| compound | space group | case | functional | remark | result |
|---|---|---|---|---|---|
| a-HfO2 (6.7 F/nm²) | - | O atom (bonded to O and 2 Hf of the surface) of adsorbed atomic O, at a coverage of 0.84/nm² | r2SCAN on r2SCAN+rVV10 geometries | one small patch, and a learned potential made the glass; the surface is metastable, as it has a lower form; a bond of the surface opens | Bader charge of O (ground state) -0.66 e |
| the reaction cyclo[CH(SiI3)CHCHCHCH]* → (Cp)* + SiI3* on Si/Ti-terminated C54-TiSi2(131) (axes a < b < c) | - | - | harmonic transition-state theory on RPBE//rev-vdW-DF2 | it probably has a faster way to split | log10 of the forward rate constant in s⁻¹ (200 °C) 12.6; log10 of the forward rate constant in s⁻¹ (300 °C) 12.7; log10 of the forward rate constant in s⁻¹ (400 °C) 12.8; log10 of the backward rate constant in s⁻¹ (300 °C, per site at unit coverages) -7.9; log10 of the reaction probability per collision from the gas (300 °C) -2.5 |
| a CuInP2S6-type monolayer of CuInP2Se6 | - | at +2% biaxial strain, in a form with no polar shift, on the polar form's lattice | DFT-PBEsol | not checked against measurements | energy relative to the polar form 104.52 meV per 10-atom cell |
| unsaturated bond on a Ga atom bonded to three N atoms, close to the interface of SiO2 on the polar faces of Al0.25Ga0.75N | - | 0.6 Å into the Al0.25Ga0.75N from interface 1, the metal face, (0001), of Al0.25Ga0.75N against SiO2, total charge 0, reaction: Ga-H → bare Ga + H on a nearby anion | HISS + transition-state theory with a kT/h prefactor | one path at one site in one model; not checked against measurements | log10 of the zero-point-corrected forward rate per second (at 125 °C) -12.9; log10 of the zero-point-corrected forward rate per second (at 400 °C) -2.1 |
| Si dangling bond with two Si and one O back bonds near the Si(001)/Al2O3 interface | - | 0.6 Å into the Si from interface 1, the upper (001) face of Si against Al2O3, total charge 0, reaction: Si• + H2S → Si-SH + H | HISS + transition-state theory with a kT/h prefactor | one path at one site in one model; the bonds that change differ from those named; the released atom ends up bonded, not free; only one step of a longer route, starting from an intermediate; not checked against measurements | log10 of the zero-point-corrected reverse rate per second (at 125 °C) 9.4; log10 of the zero-point-corrected reverse rate per second (at 400 °C) 11.1 |
| Ru(0001) + 1/4 ML O (hcp hollows, 2×2) | - | band of the antisymmetric Ru-O stretch of O bonded to four Ru (the lower in wavenumber of 2 such; one mode per cell) at the reacting site after the step RuCp2 → Ru(C5H5)* + C5H5*, computational cell 1.0 nm² in area | rev-vdW-DF2 | another conformer than in r2SCAN+rVV10; the product may have lower forms | mean length of the stretching bonds 2.061 Å |
| MoO2F2 adsorbed on Mo(110) precovered with 10.7 Si per nm² | - | 1.12 nm² cell | r2SCAN+rVV10//rev-vdW-DF2 | the same calculation in rev-vdW-DF2 missed its lab check on clean surfaces; the surface itself rearranges; an adsorbed state may be short-lived | adsorption energy (negative if bound) -2.94 eV |
| 4H-SiC | - | Sc–P defect pair (Sc_Si–P_Si), 4H polytype, charge +1, C1 symmetry, atom: the defect's P, with 4 C as neighbours | DFT-r2SCAN | - | on-site force constant (stiffest axis, with all other atoms held) 34.6 eV/Å²; on-site force constant (middle axis, with all other atoms held) 29.5 eV/Å²; on-site force constant (softest axis, with all other atoms held) 29.0 eV/Å² |
| Mg-substituted BP (F-43m, 1.56% Mg occupancy on the B site, 6.7×10²⁰ cm⁻³) | - | periodic neutral impurities, r2SCAN lattice of the undoped host, spin-orbit coupling neglected | HSE06 on r2SCAN geometries | not checked against measurements; its carriers are neither clearly free nor bound | shift of the conduction band edge on doping (aligned at the host's cores) 0.039 eV; spectral weight kept by the conduction band edge 96 %; share of the conduction band edge on Mg 0.4 % |
| H3PO4 attack on the Si-O bond of the cluster Si(OH)3-OCH3 representing deposited SiO2, aqueous phase | - | microsolvated by 3 extra waters, 1 mol/L etchant, associative route | r2SCAN-D4/SMD//B3LYP-D4 | this method missed its lab check | Gibbs energy of the reactant complex relative to the separated reactants (25 °C) -0.4 kJ/mol; Gibbs energy of the first intermediate relative to the separated reactants (adduct, 25 °C) 40.4 kJ/mol; Gibbs energy of the second transition state relative to the separated reactants (H transfer, 25 °C) 54.6 kJ/mol; Gibbs energy of the second intermediate relative to the separated reactants (adduct, 25 °C) 39.6 kJ/mol; Gibbs energy of the product complex relative to the separated reactants (25 °C) 1.2 kJ/mol |
| bilayer of GaSe-type GaInSe2 (Se-Ga-In-Se from the bottom) in AbbA CaaC stacking | - | stacking notation starts at the bottom, capitals mark anions | r2SCAN+rVV10 | - | interlayer spacing between the facing atomic planes 3.225 Å; interlayer shear mode of rigid layers 12.2 cm-1; interlayer breathing mode of rigid layers 23.3 cm-1 |
| tetragonal α-cristobalite SiO2(101) with 4.9 singly hydroxylated Si per nm² | - | one impact of a neutral 50 eV Ar atom, incident along the normal, aimed at a point 0.1 Å from the highest Si atom, on a line that passes 0.87 Å from O at the top and 1.68 Å from H 0.1 Å above the top, slab at 0 K, depths below the host's highest atom, negative above it | r2SCAN molecular dynamics | one trajectory, not a mean | kinetic energy of the projectile (at 27.4 fs) 11.58 eV; kinetic energy of the projectile (at 37 fs) 3.19 eV; kinetic energy of the projectile (at 65.1 fs) 4.49 eV; kinetic energy of the projectile (at 91.9 fs) 4.32 eV; kinetic energy of the projectile (at 133.4 fs) 4.27 eV; kinetic energy of the projectile (at 161 fs) 4.32 eV |
| 2H-AlN | - | Au-for-Al substitution, spin state with total moment 2 μB for defect charge +2 and 3 μB for defect charge +1 | DD-r2SCAN | such barriers missed their lab check, and real ones can be far lower | classical capture barrier from the configuration-coordinate curves (hole capture at charge +1) 0.03 eV; Marcus capture barrier (hole capture at charge +1) 0.05 eV |
| zincblende CdTe | F-43m | Mo-for-Cd substitution | r2SCAN+rVV10 with HSE06 band edges | such peaks were too low in GaN | emission peak if radiative (electron capture at charge +2) 0.76 eV |
| (100) surface of Si0.5Ge0.5 with each dimer capped by OH at silicon and H at germanium, the groups alternating sides along the row | - | O atom (in O3Ru; bonded to Ru, and to 2 Si of the surface) of reacted RuO4 (split into O2Ru (on Ge and Si), O (on Si) and O (on Ge and Si)), at a coverage of 0.82/nm² | r2SCAN ΔSCF on r2SCAN+rVV10 geometries | not checked against measurements; one random arrangement of the alloy; other products may be lower | core-level O 1s binding-energy shift (relative to O bonded to Ru in gaseous RuO4) -2.98 eV; initial-state part of the O 1s shift (relative to O bonded to Ru in gaseous RuO4) -1.57 eV; final-state (screening) part of the O 1s shift (relative to O bonded to Ru in gaseous RuO4) -1.41 eV |
| a free-standing (100) film of 8 cation layers cut from tetragonal (P42/nmc) Hf0.5Zr0.5O2 | - | indexed on a 3.6 × 3.6 × 5.2 Å cell, Hf and Zr in alternate planes, with 1 × (3 O replaced by 2 N) on each face per 37 Å² cell | r2SCAN+rVV10 | not checked against measurements; it may have no barrier to the lower form; only metastable | surface energy (mean of both faces, relative to the crystal and free NH3 and H2O at 0 K) 3.9 J/m²; energy relative to the bulk monoclinic (P21/c) phase and free NH3 and H2O at 0 K 1209.6 meV per cation; energy above the lowest structure found for this film 48 meV per cation; magnitude of the difference between its faces' vacuum levels 0.23 eV |
| α-Al2O3 | R-3c | Zr–Zr defect pair (Zr_Al–Zr_Al), charge -1, spin 1/2, about Ci symmetry, nucleus: Zr with 6 O at 2.07 to 2.23 Å, part of the defect and with the most spin, mean of 2 alike | PBEsol on HSE06 geometries | - | net spin on the atom (in its Voronoi cell) 0.325 electrons |
| (100) surface of α-PbO2-type (Pbcn) TiO2 | - | μ_H2O − E_H2O(gas) = -1.5 eV at 0 K, lowest-energy termination among those considered | r2SCAN+rVV10 | this method missed its lab check | surface energy 1.64 J/m² |
| amorphous Zn2SiO4 | - | reaction Zn-O + HF → Zn-F + H-O of one molecule with one Zn-O bond, at one 1.95 Å bond picked as typical, with the attacked Zn bonded to 4 O, and the leaving O to 1 Si and 2 Zn at angles of 109° and 135° to the bond, at the transition state | r2SCAN+rVV10 | a learned potential made the glass; other bonds change too; the attacked bond doesn't fully break; a higher saddle may lie on the way | Bader charge of the attacked Zn 1.38 e; Bader charge of the leaving O -1.46 e; Bader charge of the molecule's F -0.78 e; Bader charge of the transferred H 0.67 e |
| C diffusion along the Σ9 (111)/(-1-15)[1-10] asymmetric tilt grain boundary in fcc Cu | - | - | DFT-r2SCAN | this method missed its lab check; metastable, as the host can rebuild around the defect | migration barrier of the interstitial C (along [1-10]) 0.41 eV; migration barrier of the interstitial C (along [11-2]) 1.70 eV |
| intermediate in the gas-phase formation of SnClI and AlClI2 from SnCl2 and AlI3 via ligand exchange | - | singlet state, old and new bonds both present | PW6B95-D3(BJ)//ωB97X-D3(BJ) | not checked against measurements | enthalpy at 298 K relative to the separated reactants -127.3 kJ/mol |
| [Ba(C2H6O7P2)(H2O)7] = [Ba(C2H5O7P2)(H2O)6]⁻ + H2O + H⁺ in water | - | ligand, in any protonation state: 1-hydroxyethane-1,1-diphosphonate | LC-ωPBE-D3(BJ)/SMD//B3LYP-D4 with no outer waters and a literature proton hydration energy | the same calculation in ωB97M-V/SMD missed its lab check; the method's mean absolute error on like measurements is 4.1 log units | pKa at 25 °C 9.4 |
| O vacancy near the interface of HfO2 on SiO2 on Si(110) | - | 0.5 Å into the amorphous SiO2 from interface 1, the upper (110) face of Si against SiO2, total charge +1, reaction: among the atoms of Si-H-Si, a step that breaks Si-H and forms Si-Si and O-H | r2SCAN + transition-state theory with a kT/h prefactor | one path at one site in one model; a more direct path may be much lower; more than one step, with one saddle converged; not checked against measurements | log10 of the zero-point-corrected forward rate per second (at 125 °C) -5.7; log10 of the zero-point-corrected forward rate per second (at 400 °C) 2.2 |
| second transition state in the aqueous oxidation of the Cd-S bond of Cd(OH)(H2O)2-SH (a cluster model of CdS) by H2O2 | - | 3 further explicit waters, etchant at 1 mol/L, multistep oxidation; at this point: S-O forms, Cd-S breaks, O-O breaks and H transfer | ωB97M-V/SMD//B3LYP-D4 | probably too high, as this functional overestimates saddles with a long O-O bond | Cd-S Wiberg bond order (bond to the leaving group) 0.23; intrinsic atomic orbital charge on the central Cd 1.54 e; intrinsic atomic orbital charge on the leaving S -0.56 e |